{"compound": "WSTe", "system": "2D sheet", "method": "HSE06", "remark": "doubtful", "E_vac − E_CBM [eV]": 3.56}
{"compound": "W6ZnSiSe6", "space_group": "P-6, #174", "method": "GFN1-xTB (tight binding)", "average DOS within approximately ±0.4 eV of the Fermi level [states/eV per atom]": 0.104}
{"compound": "MgZnSe2", "space_group": "R3m", "method": "PBEsol", "lowest zone-center optical phonon frequency (negative if imaginary) [cm^-1]": 50.72, "direction-averaged optical dielectric constant": 6.037}
{"compound": "EuPd2Sn2", "space_group": "P4/nmm, #129", "system": "+1.5% isotropic strain within the (100) plane", "method": "PET-OMat-S (machine-learned potential)", "elastic strain energy [meV per atom]": 2.752, "⟨σ∥⟩ (tension positive) [GPa]": 1.261}
{"compound": "GeSi2O6", "space_group": "C2, #5", "system": "uniaxial strain ε = -2% along [001]", "method": "PET-OMAD-S (machine-learned potential)", "remark": "without LO-TO splitting", "highest-frequency Γ mode without LO–TO splitting [cm^-1]": 1084}
{"compound": "CrAsS4", "system": "2D sheet, in-plane strain: +1.5%, biaxial", "method": "SCAN", "remark": "not the ground state", "E_vac − E_CBM [eV]": 5.64}
{"compound": "Ru4Pt2NiAl7", "space_group": "P4mm, #99", "system": "at 4 gigapascals", "method": "LDA", "average DOS within approximately ±0.4 eV of the Fermi level [states/eV per atom]": 0.437}
{"compound": "beta-brass (CuZn)", "space_group": "Pm-3m", "system": "at 10 GPa", "method": "PBE", "average DOS within approximately ±0.2 eV of the Fermi level [states/eV per atom]": 0.241, "mean magnitude of the group velocity on the Fermi surface [10⁵ m/s]": 13.56, "direction-averaged Drude plasma frequency [eV]": 9.814, "directionally averaged resistivity–mean free path product [10⁻¹⁶ Ω m²]": 6.975}
{"compound": "BaNi2P2O8", "space_group": "R-3, #148", "system": "+1.5% biaxial (10-10) strain at constant perpendicular cell length", "method": "r2SCAN", "calculated min. direct gap [eV]": 3.120}
{"compound": "TiWO5", "space_group": "Amm2, #38", "system": "+0.75% isotropic strain within the (100) plane", "method": "MACE-MPA-0 (machine-learned potential)", "atomic volume [A^3/atom]": 13.8}
{"compound": "wurtzite AlAs", "system": "under uniaxial strain of -3.6% in the [11-20] direction, other dimensions fixed", "lab value": "unstrained AlAs (F-43m): smallest direct gap 2.9 eV (300 K)", "method": "GW (G0W0@PBE)", "calculated min. direct gap [eV]": 2.546}
{"compound": "BaVOF4", "space_group": "Fdd2, #43", "method": "r2SCAN", "net magnetization [μ_B/atom]": 0.14}
{"compound": "Lu3In2As5", "space_group": "C2/m, #12", "method": "LDA", "⟨dNN⟩ (As site, 6-fold coordination) [angstrom]": 2.806}
{"compound": "HfWC2", "space_group": "P4/mmm, #123", "system": "with the lattice vectors of HfNbC2", "method": "PBE", "C13 [GPa]": 94.21, "C33 [GPa]": 555.4, "C44 [GPa]": 164.1, "VRH Poisson's ratio": 0.211, "longitudinal acoustic velocity (polycrystalline average) [km s⁻¹]": 5.945, "transverse wave speed cT in a polycrystalline solid [km s⁻¹]": 3.597}
{"compound": "In2CuSn", "space_group": "C2/m", "system": "at 2 GPa", "method": "PBEsol+D3(BJ)", "average DOS within approximately ±0.2 eV of the Fermi level [states/eV per atom]": 0.373, "mean magnitude of the group velocity on the Fermi surface [10⁵ m/s]": 11.49}
{"compound": "rock-salt HfC", "lab value": "bulk modulus 241 GPa (298 K)", "method": "AM05", "bulk modulus B [GPa]": 256}